First-principles data

Crystal	Space group	Functional	Formation enthalpy [eV/atom]
RuGaBaO$_5$	No. 15	r2SCAN meta-GGA	-1.96
MgNiP	P213	r2SCAN meta-GGA	-0.53